First-principles data

Mo(110), with half a layer of O in threefold hollows (2×1), Si atom (in Cl3Si; bonded to 3 Cl, and to O of the surface) of reacted SiCl4 (split into Cl3Si (on O) and Cl (on Mo)), coverage 0.89 per nm² / r2SCAN+rVV10 (remark: other products may be lower) / minimum Si–Cl bond length: 2.02 Å / longest Si–Cl bond length: 2.03 Å / distance from adsorbate Si to the bonded surface O atom: 1.64 Å / vertical distance above the highest heavy atom of the adsorbate-free surface: 1.9 Å
β-Si3N4(0001) with 6.0 NH2 and 6.0 NH per nm², Si atom (in Cl4Si2; bonded to 3 Cl and Si, and to N of the surface) of the adsorbed product of the step N-H* + N-Si(SiCl3)Cl2* → (N)2Si(SiCl3)Cl* + HCl (earlier: Si2Cl6 binds at N-H and loses Cl as HCl; SiCl3 = trichlorosilyl), coverage 0.67 per nm² / r2SCAN+rVV10 (remark: the product may have lower forms) / minimum Si–Cl bond length: 2.09 Å / longest Si–Cl bond length: 2.17 Å / silicon–silicon bond length: 2.35 Å / distance from adsorbate Si to the bonded surface N atom: 2.07 Å / vertical distance above the highest heavy atom of the adsorbate-free surface: 1.7 Å
bare RuAl(110) surface, Si atom (bonded to 3 Cl and Si; one of 2 alike) of intact adsorbed Si2Cl6, coverage 1.00 per nm² / r2SCAN+rVV10 (remark: at best metastable, as a reacted form is lower) / minimum Si–Cl bond length: 2.04 Å / longest Si–Cl bond length: 2.06 Å / silicon–silicon bond length: 2.37 Å / vertical distance above the highest heavy atom of the adsorbate-free surface: 3.5 Å
hydroxyl-covered monoclinic HfO₂(1̄11) with OH densities of 2.3 nm⁻² (terminal) and 2.3 nm⁻² (bridging), Si atom (in Cl5Si2; bonded to 2 Cl and Si, and to 2 O of the surface) of the adsorbed product of the step O-H* + Si2Cl6 → O-Si(SiCl3)Cl2* + HCl (SiCl3 = trichlorosilyl), coverage 0.76 per nm² / r2SCAN+rVV10 (remark: the product may have lower forms) / minimum Si–Cl bond length: 2.22 Å / longest Si–Cl bond length: 2.24 Å / silicon–silicon bond length: 2.35 Å / closest Si–O contact distance to the surface: 1.64 Å / distance from Si to the farthest surface O atom bonded to it: 1.76 Å / vertical distance above the highest heavy atom of the adsorbate-free surface: 0.6 Å
OH-terminated amorphous Al₂O₃ (7.2 OH nm⁻²), Si atom (in Cl2Si; bonded to 2 Cl, and to O and Al of the surface) of reacted SiCl2 (turned into Cl2HOSi (with OH from the slab, on Al)), coverage 0.90 per nm² / r2SCAN+rVV10 (remark: one small patch, and a learned potential made the glass; the surface is metastable, as it has a lower form; other products may be lower) / minimum Si–Cl bond length: 2.09 Å / longest Si–Cl bond length: 2.12 Å / distance from adsorbate Si to the bonded surface O atom: 1.66 Å / distance from adsorbate Si to the bonded surface Al atom: 2.48 Å / vertical distance above the highest heavy atom of the adsorbate-free surface: 0.1 Å
OH-terminated amorphous InGaZnO₄ (6.9 OH nm⁻²), Si atom (in Cl3Si; bonded to 3 Cl, and to O of the surface) of reacted SiCl4 (split into Cl3Si (on O) and Cl (on Ga)), coverage 0.86 per nm² / r2SCAN+rVV10 (remark: one small patch, and a learned potential made the glass; the surface is metastable, as it has a lower form; other products may be lower) / minimum Si–Cl bond length: 2.03 Å / longest Si–Cl bond length: 2.06 Å / distance from adsorbate Si to the bonded surface O atom: 1.58 Å / vertical distance above the highest heavy atom of the adsorbate-free surface: 0.6 Å
Ru(0001), with a quarter layer of O in hcp hollows (2×2), Si atom (bonded to 2 Cl, and to O and Ru of the surface) of intact adsorbed SiCl2, coverage 0.99 per nm² / r2SCAN+rVV10 (remark: a bond of the surface opens) / minimum Si–Cl bond length: 2.04 Å / longest Si–Cl bond length: 2.22 Å / distance from adsorbate Si to the bonded surface O atom: 1.65 Å / distance from adsorbate Si to the bonded surface Ru atom: 2.32 Å / vertical distance above the highest heavy atom of the adsorbate-free surface: 0.9 Å
(101) surface of α-cristobalite SiO₂ with a single-silanol density of 4.9 nm⁻², Si atom (in Cl4H2NSi2; bonded to 3 Cl and Si) of the adsorbed product of the step O-Si(SiCl3)Cl2* + NH3 → O-Si(SiCl3)Cl(NH2)* + HCl (earlier: Si2Cl6 binds at O-H and loses Cl as HCl; SiCl3 = trichlorosilyl), coverage 0.61 per nm² / r2SCAN+rVV10 (remark: the product may have lower forms) / minimum Si–Cl bond length: 2.03 Å / longest Si–Cl bond length: 2.05 Å / silicon–silicon bond length: 2.35 Å / vertical distance above the highest heavy atom of the adsorbate-free surface: 2.6 Å